First-principles data

- Hf3Zr3O10Se2 (Pc): r2SCAN+rVV10 bulk elastic modulus 185 GPa
- Sr5Cr2O7 (Immm): DFT-r2SCAN bulk elastic modulus 105 GPa
- SnIr2Te2S (P2_1): r2SCAN+rVV10 D_calc 10.67 g/cm3, decomposition energy ΔE_d (compound minus competing phases) -2 meV/atom, energy of cohesion 4.85 eV/atom
- K2NaLa2V3O12 (C2/c): DFT-r2SCAN bulk elastic modulus 41 GPa